Calculated properties

When RuSi2As4 in Pbca, orthorhombic (spin-restricted) is calculated with r2SCAN+rVV10, the cohesive energy is 4.28 eV/atom.
We ran r2SCAN+rVV10 on NiAlAsSe in P-3m1, trigonal and found that its cohesive energy is 4.03 eV/atom and its states at Fermi level is 0.405 per eV per atom.
We ran r2SCAN on Zr6Ta2NbC2N7 in P63mc and found that its cohesive energy is 7.42 eV/atom and its states at Fermi level is 0.223 per eV per atom.